Calculated properties

We ran r2SCAN+rVV10 on La6Ge3I5 [C2/m] and found that its daylight transmittance of a 10 nm film is 56 %, its width of the photon-energy range with hyperbolic dispersion is 0.34 eV and its mean interband ε″ (800–2500 nm) is 4.3.
When the Sr-Ir-Zn compound Sr3Ir7Zn2 [R-3m, rhombohedral] is calculated with r2SCAN, the average Sr Bader charge is 1.36 e, the average Ir Bader charge is -0.69 e and the average Zn Bader charge is 0.38 e.
We ran r2SCAN+rVV10 on La4CSe2S [P2/m, monoclinic] and found that its La 5d PDOS at EF (states/eV/La atom) is 0.51, its La 4f PDOS at EF (states/eV/La atom) is 0.075, its C 2p PDOS at EF (states/eV/C atom) is 0.095, its Se 4p PDOS at EF (states/eV/Se atom) is 0.062 and its S 3p PDOS at EF (states/eV/S atom) is 0.033.
When the Au-Zn-Al compound Au5Zn2Al [Pbam, orthorhombic] is calculated with r2SCAN, the reflectance at 450 nm is 70 %, the reflectance at 550 nm is 73 %, the reflectance at 633 nm is 74 % and the reflectance at 650 nm is 74 %.
When ScHfCu2Ge2 [P3m1] is calculated with r2SCAN, the occupation n_4s per Ge atom is 1.4, the normalized first moment of the occupied Ge 4s projected density of states about EF is -9.71 eV, the occupation n_4p per Ge atom is 3.4 and the normalized first moment of the occupied Ge 4p projected density of states about EF is -3.67 eV.
When Gd(OH)Se [P21/m] is calculated with r2SCAN, the mh* along b is 0.43 m_e, the m*h,a is 1.2 m_e and the out-of-plane hole effective mass (⊥ ab) is 20 m_e.
When the lithium bismuth fluoride LiBiF6 [R-3, rhombohedral] is calculated with r2SCAN, the B0 is 20 GPa.
When Hg3UTe2Cl6 [P21/c, monoclinic] is calculated with r2SCAN+rVV10, the μ0M is 0.064 T.